Calculated properties

Compound; Case; Theory; Remark; Result
amorphous In-Ga-Zn oxide (In:Ga:Zn = 4:2:3); H on metal at an O vacancy holding two H (charge +2); r2SCAN meta-GGA; "such values missed their lab check, which had only other elements; a learned potential made the glass"; "²H quadrupole coupling e²qQ/h (C_Q), average magnitude over 6 sites 0.050 MHz; min. absolute ²H QCC (C_Q, 6 sites) 0.026 MHz; ²H C_Q magnitude (max. of 6 sites) 0.073 MHz; ²H C_Q magnitude std. dev. (1σ, 6 sites) 0.020 MHz"
amorphous InGaZnO4 (cooled at 3 K/ps); H on metal at an O vacancy holding one H (charge +1); HSE06 on r2SCAN geometries; "such values missed their lab check, which had only other elements; a learned potential made the glass; some sites include a lasting rearrangement of the glass"; "²H quadrupole coupling e²qQ/h (C_Q), average magnitude over 21 sites 0.059 MHz; min. absolute ²H QCC (C_Q, 21 sites) 0.029 MHz; ²H C_Q magnitude (max. of 21 sites) 0.102 MHz; ²H C_Q magnitude std. dev. (1σ, 21 sites) 0.019 MHz; size of the quadrupole coupling C_Q of ²H (mean over the 5 sites where it's bonded to 1 Ga and 1 Zn) 0.074 MHz; size of the quadrupole coupling C_Q of ²H (mean over the 3 sites where it's bonded to 2 In) 0.058 MHz"
amorphous Ga-Zn-O with Ga:Zn = 2:1; H on metal at interstitial H (charge -1); HSE06 on r2SCAN geometries; "such values missed their lab check, which had only other elements; a learned potential made the glass; most sites include a lasting rearrangement of the glass; most sites probably have a lower form"; "²H quadrupole coupling e²qQ/h (C_Q), average magnitude over 6 sites 0.069 MHz; min. absolute ²H QCC (C_Q, 6 sites) 0.049 MHz; ²H C_Q magnitude (max. of 6 sites) 0.088 MHz; ²H C_Q magnitude std. dev. (1σ, 6 sites) 0.016 MHz"
amorphous 3:1:1 indium-gallium-zinc oxide; "H on metal at an O vacancy holding one H (charge -1; with two electrons trapped on metals)"; HSE06 on r2SCAN geometries; "such values missed their lab check, which had only other elements; a learned potential made the glass; most sites may ionize in a larger cell; some sites include a lasting rearrangement of the glass; most sites are probably less stable than at charge +1"; "²H quadrupole coupling e²qQ/h (C_Q), average magnitude over 9 sites 0.063 MHz; min. absolute ²H QCC (C_Q, 9 sites) 0.044 MHz; ²H C_Q magnitude (max. of 9 sites) 0.092 MHz; ²H C_Q magnitude std. dev. (1σ, 9 sites) 0.017 MHz"
amorphous In-Ga-Zn oxide (In:Ga:Zn = 5:1:6); "hydroxyl's H at interstitial H (charge -1; with two electrons trapped on metals)"; LAK on r2SCAN geometries; "such values missed their lab check, which had only other elements; a learned potential made the glass; most sites may ionize in a larger cell; some sites aren't minima in HSE06; most sites include a lasting rearrangement of the glass; most sites are probably less stable than at charge +1"; absolute ²H quadrupole coupling constant C_Q, averaged over the 4 sites where the attached O is coordinated by 1 In and 2 Zn 0.239 MHz
amorphous 1:4:1 indium-gallium-zinc oxide; H on metal at interstitial H (charge -1); HSE06 on r2SCAN geometries; "such values missed their lab check, which had only other elements; a learned potential made the glass; some sites include a lasting rearrangement of the glass; most sites probably have a lower form"; "²H quadrupole coupling e²qQ/h (C_Q), average magnitude over 8 sites 0.079 MHz; min. absolute ²H QCC (C_Q, 8 sites) 0.049 MHz; ²H C_Q magnitude (max. of 8 sites) 0.105 MHz; ²H C_Q magnitude std. dev. (1σ, 8 sites) 0.018 MHz"
amorphous In-Ga-Zn oxide (In:Ga:Zn = 2:1:2); hydroxyl's H at interstitial H (charge +1); HSE06 on r2SCAN geometries; "such values missed their lab check, which had only other elements; a learned potential made the glass; some sites aren't minima in HSE06; some sites include a lasting rearrangement of the glass"; "²H quadrupole coupling e²qQ/h (C_Q), average magnitude over 14 sites 0.230 MHz; min. absolute ²H QCC (C_Q, 14 sites) 0.148 MHz; ²H C_Q magnitude (max. of 14 sites) 0.300 MHz; ²H C_Q magnitude std. dev. (1σ, 14 sites) 0.041 MHz; absolute ²H quadrupole coupling constant C_Q, averaged over the 3 sites where the attached O is coordinated by 2 In and 1 Zn 0.206 MHz; absolute ²H quadrupole coupling constant C_Q, averaged over the 3 sites where the attached O is coordinated by 1 In and 1 Zn 0.232 MHz"
amorphous In-Ga-Zn oxide (In:Ga:Zn = 1:2:1); hydroxyl's H at an O vacancy holding two H (charge +2); HSE06 on r2SCAN geometries; "such values missed their lab check, which had only other elements; a learned potential made the glass; some sites include a lasting rearrangement of the glass"; "²H quadrupole coupling e²qQ/h (C_Q), average magnitude over 4 sites 0.230 MHz; min. absolute ²H QCC (C_Q, 4 sites) 0.137 MHz; ²H C_Q magnitude (max. of 4 sites) 0.307 MHz; ²H C_Q magnitude std. dev. (1σ, 4 sites) 0.080 MHz"
amorphous In-Ga-O with In:Ga = 1:1; hydroxyl's H at an O vacancy holding two H (charge +2); LAK on r2SCAN geometries; "such values missed their lab check, which had only other elements; a learned potential made the glass; some sites aren't minima in HSE06"; "²H quadrupole coupling e²qQ/h (C_Q), average magnitude over 4 sites 0.242 MHz; min. absolute ²H QCC (C_Q, 4 sites) 0.187 MHz; ²H C_Q magnitude (max. of 4 sites) 0.284 MHz; ²H C_Q magnitude std. dev. (1σ, 4 sites) 0.040 MHz"
amorphous 10:1:1 indium-gallium-zinc oxide; H on metal at interstitial H (charge -1); r2SCAN meta-GGA; "such values missed their lab check, which had only other elements; a learned potential made the glass; some sites include a lasting rearrangement of the glass; most sites probably have a lower form"; "²H quadrupole coupling e²qQ/h (C_Q), average magnitude over 15 sites 0.052 MHz; min. absolute ²H QCC (C_Q, 15 sites) 0.029 MHz; ²H C_Q magnitude (max. of 15 sites) 0.095 MHz; ²H C_Q magnitude std. dev. (1σ, 15 sites) 0.019 MHz"
amorphous Ga-Zn oxide (Ga:Zn = 1:5); H on metal at interstitial H (charge -1); r2SCAN meta-GGA; "such values missed their lab check, which had only other elements; a learned potential made the glass; some sites include a lasting rearrangement of the glass; most sites probably have a lower form"; "²H quadrupole coupling e²qQ/h (C_Q), average magnitude over 8 sites 0.062 MHz; min. absolute ²H QCC (C_Q, 8 sites) 0.038 MHz; ²H C_Q magnitude (max. of 8 sites) 0.074 MHz; ²H C_Q magnitude std. dev. (1σ, 8 sites) 0.013 MHz; size of the quadrupole coupling C_Q of ²H (mean over the 3 sites where it's bonded to 2 Zn) 0.064 MHz; size of the quadrupole coupling C_Q of ²H (mean over the 3 sites where it's bonded to 3 Zn) 0.056 MHz"
amorphous In-Ga-Zn oxide (In:Ga:Zn = 5:1:3); "hydroxyl's H at interstitial H (charge -1; with two electrons trapped on metals)"; HSE06 on r2SCAN geometries; "such values missed their lab check, which had only other elements; a learned potential made the glass; most sites may ionize in a larger cell; some sites aren't minima in HSE06; most sites include a lasting rearrangement of the glass; most sites are probably less stable than at charge +1"; "²H quadrupole coupling e²qQ/h (C_Q), average magnitude over 16 sites 0.202 MHz; min. absolute ²H QCC (C_Q, 16 sites) 0.064 MHz; ²H C_Q magnitude (max. of 16 sites) 0.277 MHz; ²H C_Q magnitude std. dev. (1σ, 16 sites) 0.055 MHz; absolute ²H quadrupole coupling constant C_Q, averaged over the 6 sites where the attached O is coordinated by 2 In and 1 Zn 0.211 MHz; size of the quadrupole coupling C_Q of ²H (mean over the 3 sites where its O is bonded to 3 In) 0.227 MHz"
amorphous In-Ga oxide (In:Ga = 3:1); H on metal at an O vacancy holding two H (charge +2); LAK on r2SCAN geometries; "such values missed their lab check, which had only other elements; a learned potential made the glass; some sites include a lasting rearrangement of the glass"; "²H quadrupole coupling e²qQ/h (C_Q), average magnitude over 4 sites 0.076 MHz; min. absolute ²H QCC (C_Q, 4 sites) 0.043 MHz; ²H C_Q magnitude (max. of 4 sites) 0.103 MHz; ²H C_Q magnitude std. dev. (1σ, 4 sites) 0.025 MHz"
amorphous In-Ga-O with In:Ga = 1:2; H on metal at interstitial H (charge -1); HSE06 on r2SCAN geometries; "such values missed their lab check, which had only other elements; a learned potential made the glass; some sites include a lasting rearrangement of the glass; most sites probably have a lower form"; "²H quadrupole coupling e²qQ/h (C_Q), average magnitude over 8 sites 0.078 MHz; min. absolute ²H QCC (C_Q, 8 sites) 0.057 MHz; ²H C_Q magnitude (max. of 8 sites) 0.090 MHz; ²H C_Q magnitude std. dev. (1σ, 8 sites) 0.011 MHz"
amorphous In-Zn-O with In:Zn = 1:3; "H on metal at an O vacancy holding one H (charge -1; with two electrons trapped on metals)"; r2SCAN meta-GGA; "such values missed their lab check, which had only other elements; a learned potential made the glass; most sites may ionize in a larger cell; some sites include a lasting rearrangement of the glass; most sites are probably less stable than at charge +1"; "²H quadrupole coupling e²qQ/h (C_Q), average magnitude over 9 sites 0.065 MHz; min. absolute ²H QCC (C_Q, 9 sites) 0.041 MHz; ²H C_Q magnitude (max. of 9 sites) 0.082 MHz; ²H C_Q magnitude std. dev. (1σ, 9 sites) 0.013 MHz; size of the quadrupole coupling C_Q of ²H (mean over the 4 sites where it's bonded to 1 In and 1 Zn) 0.070 MHz; size of the quadrupole coupling C_Q of ²H (mean over the 4 sites where it's bonded to 2 Zn) 0.062 MHz"
amorphous 2:3:1 indium-gallium-zinc oxide; "hydroxyl's H at interstitial H (charge -1; with two electrons trapped on metals)"; HSE06 on r2SCAN geometries; "such values missed their lab check, which had only other elements; a learned potential made the glass; some sites may ionize in a larger cell; some sites include a lasting rearrangement of the glass; most sites are probably less stable than at charge +1"; "²H quadrupole coupling e²qQ/h (C_Q), average magnitude over 8 sites 0.215 MHz; min. absolute ²H QCC (C_Q, 8 sites) 0.180 MHz; ²H C_Q magnitude (max. of 8 sites) 0.282 MHz; ²H C_Q magnitude std. dev. (1σ, 8 sites) 0.031 MHz"
amorphous 2:1:3 indium-gallium-zinc oxide; H on metal at an O vacancy holding one H (charge +1); LAK on r2SCAN geometries; "such values missed their lab check, which had only other elements; a learned potential made the glass"; "²H quadrupole coupling e²qQ/h (C_Q), average magnitude over 6 sites 0.054 MHz; min. absolute ²H QCC (C_Q, 6 sites) 0.037 MHz; ²H C_Q magnitude (max. of 6 sites) 0.068 MHz; ²H C_Q magnitude std. dev. (1σ, 6 sites) 0.013 MHz"
amorphous 4:1:1 indium-gallium-zinc oxide; "hydroxyl's H at interstitial H (charge -1; with two electrons trapped on metals)"; LAK on r2SCAN geometries; "such values missed their lab check, which had only other elements; a learned potential made the glass; some sites may ionize in a larger cell; some sites aren't minima in HSE06; some sites include a lasting rearrangement of the glass; most sites are probably less stable than at charge +1"; "²H quadrupole coupling e²qQ/h (C_Q), average magnitude over 16 sites 0.237 MHz; min. absolute ²H QCC (C_Q, 16 sites) 0.146 MHz; ²H C_Q magnitude (max. of 16 sites) 0.295 MHz; ²H C_Q magnitude std. dev. (1σ, 16 sites) 0.046 MHz; size of the quadrupole coupling C_Q of ²H (mean over the 3 sites where its O is bonded to 2 In) 0.223 MHz; absolute ²H quadrupole coupling constant C_Q, averaged over the 3 sites where the attached O is coordinated by 2 In and 1 Zn 0.199 MHz"
amorphous Ga2O3; H on metal at interstitial H (charge -1); HSE06 on r2SCAN geometries; "such values missed their lab check, which had only other elements; a learned potential made the glass; some sites aren't minima in HSE06; some sites include a lasting rearrangement of the glass; most sites probably have a lower form"; "²H quadrupole coupling e²qQ/h (C_Q), average magnitude over 16 sites 0.078 MHz; min. absolute ²H QCC (C_Q, 16 sites) 0.045 MHz; ²H C_Q magnitude (max. of 16 sites) 0.109 MHz; ²H C_Q magnitude std. dev. (1σ, 16 sites) 0.016 MHz; size of the quadrupole coupling C_Q of ²H (mean over the 9 sites where it's bonded to 1 Ga) 0.079 MHz; size of the quadrupole coupling C_Q of ²H (mean over the 7 sites where it's bonded to 2 Ga) 0.076 MHz"